DFT results

rhombohedral Ho6TaO12 in R-3, no. 148, gap: own, wavelength: 193, period: 100, width: 30, height: 150 by Meep, on r2SCAN with the gap of VASP's r2SCAN → wire-grid polarisation extinction ratio for 193 nm light 18.7 dB, optical transmission through the wire-grid polarizer (WGP) at 193 nm 38 %
CaF2-type cobalt disilicide by Meep, on r2SCAN → wire-grid polarisation extinction ratio for 193 nm light 27.3 dB, optical transmission through the wire-grid polarizer (WGP) at 193 nm 37 %
rhombohedral AgReF6 in R-3, no. 148 by Meep, on r2SCAN with the gap of HSE06 → wire-grid polarisation extinction ratio for 193 nm light 4.2 dB, optical transmission through the wire-grid polarizer (WGP) at 193 nm 75 %
ScSiH in Cmcm by Meep, on r2SCAN → wire-grid polarisation extinction ratio for 193 nm light 18.1 dB, optical transmission through the wire-grid polarizer (WGP) at 193 nm 32 %
tetragonal CaV4O9 in P4/n, no. 85 by Meep, on r2SCAN+U with the gap of HSE06 → wire-grid polarisation extinction ratio for 193 nm light 6.2 dB, optical transmission through the wire-grid polarizer (WGP) at 193 nm 53 %
cubic TaW in Fd-3m, no. 227, gap: HSE06, wavelength: 193, period: 100, width: 30, height: 150 by Meep, on r2SCAN → wire-grid polarisation extinction ratio for 193 nm light 22.7 dB, optical transmission through the wire-grid polarizer (WGP) at 193 nm 47 %
monoclinic Ag5Cr2F12 in C2/m, no. 12 by Meep, on r2SCAN with the gap of HSE06 → wire-grid polarisation extinction ratio for 193 nm light 4.3 dB, optical transmission through the wire-grid polarizer (WGP) at 193 nm 66 %
Y3VO6 in R-3 by Meep, on r2SCAN with the gap of HSE06 → wire-grid polarisation extinction ratio for 193 nm light 5.8 dB, optical transmission through the wire-grid polarizer (WGP) at 193 nm 69 %